At the DFT-r2SCAN level, Cr3O8Os (C2/m) shows a density of 6.61 g cm⁻³, a cohesive energy of 5.39 eV per atom and a DOS at EF of 0.117 per eV per atom.
According to DFT-HSE06, Cr2Mn3O9Sc (P6_3cm) has a Heyd–Scuseria–Ernzerhof (HSE06) energy gap Eg of 2.56 eV.
According to DFT-HSE06, AgBiSn2Se4 (Cmmm) has a theoretical bandgap of 0.0 eV.
According to DFT-r2SCAN, IrLi2Sb (F-43m) has a K0 of 107 GPa.
At the r²SCAN+rVV10 level, In2NaRbTe4 (P4/nbm) shows an average volume per atom of 33 Å^3/atom.
At the r²SCAN+U level, KMn2O4 (P2_1) shows a density of 2.85 g cm⁻³ and an energy relative to the most stable decomposition products of 275 meV/atom.
According to PBEsol+DMFT at 600 K with a fixed double counting, paramagnetic, NbMnGa (P-62m) (double counting: fixed, kelvin: 600) has a PM-state E_gap (DMFT) of 0.0 eV, a largest long-lived local moment of the paramagnet along a single axis from dynamical mean-field theory of 2.5 μ_B and a largest instantaneous local magnetic moment along one axis from DMFT of 3.01 μ_B.
At the r²SCAN+rVV10 level, Li2CdI4 (R3m) shows a formation energy per atom of -1.0 eV per atom.
At the DFT-r2SCAN level, Al3Hf2V (P6_3/mmc) shows an average volume per atom of 17 Å^3/atom.
According to DFT-r2SCAN, NTh3Tl (Pm-3m) has a G-modulus of 45 GPa and a modulus of elasticity in tension of 117 GPa.
According to r²SCAN+U, LiFe2F6 (P42nm) has a (V_filled − V_empty)/V_empty for Li insertion of -1.1 %, an average voltage for full Li extraction of 3.86 V, a mean binding energy of lithium in the compound of 3.86 eV per atom, a decomposition energy after full lithium extraction (negative if stable) of 40 meV/atom and an energy above the convex hull with all lithium removed of 40 meV/atom.
According to DFT-PBE, BaCl3Cs (Pnma) has a net spin moment of 0.0 μB/atom.
According to DFT-PBE, AlMnSi (P4/nmm) has a net spin moment of 0.6 μB/atom.
At the r²SCAN+U level, La2NiTiO6 (P21/c) shows a formation energy per atom of -3.2 eV per atom.
According to DFT-PBE, CuSiTi (P-62m) has a theoretical bandgap of 0.0 eV.
At the DFT-r2SCAN level, Co2HfTa (Fm-3m) shows a density of 13.11 g cm⁻³, a cohesive energy of 6.21 eV per atom and a DOS at EF of 0.802 per eV per atom.
According to DFT-r2SCAN, CoF6Mn2 (P-31m) has a maximum local magnetic moment of 4.23 μ_B, a saturation magnetization of 0.00 T and an energy by which FM order is favored over the best competing order of -19.4 meV per magnetic atom.
According to r²SCAN+rVV10, BaRuO4 (I41/a) has a maximum local magnetic moment of 0.80 μ_B, a saturation magnetization of 0.00 T and an energy by which FM order is favored over the best competing order of -6 meV per magnetic atom.
According to r²SCAN+U, MnO2Sr (P2_1/m) has a net spin moment of 0.0 μB/atom.
According to DFT-r2SCAN, AuFePt (P4mm) has a maximum local magnetic moment of 3.33 μ_B, a saturation magnetization of 0.00 T, an abs(P(EF)) of 0.0 % and an energy by which FM order is favored over the best competing order of -1 meV per magnetic atom.
At the DFT-r2SCAN level, As2GeLi2 (C2/c) shows an average volume per atom of 21 Å^3/atom.
At the DFT-r2SCAN level, HfN2Ta2 (R-3m) shows a theoretical bandgap of 0.0 eV.
According to r²SCAN+rVV10, F5KO2V2 (I4/mmm) has a net spin moment of 0.0 μB/atom.
According to DFT-HSE06, Li2O2Zn (I4_1/acd) has a theoretical minimum direct band gap of 3.44 eV.